Calculated properties

Y-123 (YBa₂Cu₃O₇), Cl substituting for O (Cl_O) (site 3 of 4), 14.3% Cl by WC (remark: doubtful) → N(E) within ~0.4 eV of E_F 0.477 states/eV per atom
TiNbAl₆ (Cmmm), neutral Al vacancy (V_Al) (site 2 of 3), 48-atom cell, from the pure elements by r2SCAN → energy of formation 2.9 eV
calcium diantimonide (CaSb₂), (010)-oriented film, about 9 Å thick by LDA (remark: doubtful) → N(E) within ~0.2 eV of E_F 0.497 states/eV per atom
PbSb2O6-type strontium metaantimonate (11-20) (P-31m), 8.0 Å film by HSE06 → ionization potential 8.3 eV
HgTiN2 (P3m1) by AM05 → theoretical min. direct gap 1.288 eV
MgAg₂Al (Fm-3m), Pd substituting for Ag (Pd_Ag), 1 in 16 by r2SCAN → N(E) within ~0.4 eV of E_F 0.220 states/eV per atom
In₃Al₂GaN₆ (010) (Cm), 10.0 Å film by PBE0@PBE → theoretical electronic band gap 2.5 eV
InGa2Al2As5 (R3m) by LDA (remark: doubtful: it includes the strain energy of another functional's geometry) → ΔH_f -0.3 eV atom⁻¹
ordered Sn₀.₃₇₅Ge₀.₁₂₅Si₀.₅C (R3m) by PET-MAD-S 1.6 (machine-learned potential) → compression modulus 181 GPa
ordered Ge₀.₅Si₀.₅SO (C2) by r2SCAN → m_e* 0.75 m_0
ilmenite-type MgGeO3 (R-3), (11-20) surface, 9.9 Å film by PBEsol → surface formation energy 1.5 J/m^2
ZrTiSi2 (Pmn21), (100) surface, 5.6 Å film by PBE → mean nearest-neighbor separation 2.502 angstrom, distance between the top and bottom atomic planes of the slab 3.918 angstrom, shortest interatomic distance 2.396 angstrom
ScCu₃In₂O₆ (C2/m), Cl substituting for O (Cl_O) (site 1 of 2), 1 in 18 by r2SCAN (remark: doubtful: it includes the strain energy of another functional's geometry) → substitutional energy 3.3 eV
NbWS₄ (Cm), two-dimensional structure, 2 layers by LDA → E_vac − E_F 6.2 eV
CuZr₂Sb₃ (P-4m2), Si substituting for Sb (Si_Sb) (5-fold site), 16.7% Si by PBEsol (remark: doubtful) → c lattice constant 8.634 angstrom
thallous oxide (Tl₂O), two-dimensional structure by PBEsol → CBM depth below vacuum 4.1 eV
bulk Janus 2H-MoSSe, neutral Se vacancy (V_Se), 24-atom cell, from the pure elements by PET-OMat-S (machine-learned potential) (remark: doubtful: it includes the strain energy of another functional's geometry) → energy of formation 2.6 eV
delta1-molybdenum mononitride (11-20), 10.1 Å film by PBE+rVV10L → E_vac − E_F 4.4 eV; vs experiment: MoN (phase not stated): work function = 5.33 eV (capacitor top electrode material)
Sb2SeTe2, Br substituting for Se in a sheet, under +0.75% of biaxial strain in its plane, 25% Br by LAK (remark: doubtful) → E_vac − E_F 4.5 eV
Zr₂TiNbN₄ (C2/m) by PET-MAD-S 1.6 (machine-learned potential) → ΔH_f -1.7 eV atom⁻¹
calcium acetylide-II, P substituting for C (P_C), 1 in 16 by RPBE (remark: doubtful: it includes the strain energy of another functional's geometry) → substitutional energy 1.3 eV
Zr₅Te₄ (110) (I4/m), 22.8 Å film by r2SCAN → theoretical electronic band gap 0.0 eV
ordered ZnS₀.₆Se₀.₂Te₀.₂ (Imm2) by PET-OMAD-S+D3(BJ) (machine-learned potential) → wavenumber of the lowest-lying optical phonon at the Brillouin zone centre (negative if imaginary) 47.18 1/cm
Cs2PtBr6, (110) film, about 8 Å thick by r²SCAN+rVV10 → CBM depth below vacuum 4.8 eV